When the (110) surface of MnAu8Cu2 in C2/m (7.7 Å film) is calculated with r2SCAN, the density of states N(E) averaged over approximately E$_F$ ± 0.2 eV is 0.317 states/eV per atom and the spin polarisation near the Fermi level is -2.59 %. We ran r2SCAN on the (1 1 0) facet of SnAuPd in #107 (12.5 Å film) and found that its density of states N(E) averaged over approximately E$_F$ ± 0.2 eV is 0.288 states/eV per atom. We ran HSE06 on the (1 0 0) facet of AlAu$_4$Ti$_3$ in #139 (4.4 Å film) and found that its density of states N(E) averaged over approximately E$_F$ ± 0.2 eV is 0.388 states/eV per atom, its spin polarisation near the Fermi level is -43.20 % and its largest on-site spin moment is 1.329 μB. When the (11$\bar{2}$0) facet of NbTa$_2$HfN$_4$ in #156 (7.5 Å film) is calculated with r2SCAN+SOC, the density of states N(E) averaged over approximately E$_F$ ± 0.2 eV is 0.493 states/eV per atom.